Task: estimate the PBEsol+DMFT result for Hf3VN4 [P-6m2].
Answer: computed VBM–CBM gap 0.00 eV

Task: estimate the HSE06 result for LiGeP [R3m].
Answer: computed VBM–CBM gap 0.79 eV

Task: estimate the HSE06 result for MgCdZn2TeS3 [Cm].
Answer: computed VBM–CBM gap 2.18 eV

Task: estimate the HSE06 result for Ag2CdSiSe4 [I-42m] (+1% uniaxial deformation along [001], cell otherwise fixed).
Answer: computed VBM–CBM gap 1.32 eV

Q: What does HSE06 give for SrCuSb [P6_3/mmc]?
A: The computed VBM–CBM gap is 0.50 eV.

Task: estimate the r2SCAN result for RuAsTe [P2_1/c] (shear strain of +5.4% between the [100] and [010] directions).
Answer: computed VBM–CBM gap 0.97 eV

Task: estimate the HSE06 result for L12 FePt3 (+3% uniaxial deformation along [110], cell otherwise fixed) (remark: not the ground state).
Answer: computed VBM–CBM gap 0.00 eV

Task: estimate the HSE12s result for Na2TlPSe4 [I-42m].
Answer: computed VBM–CBM gap 2.77 eV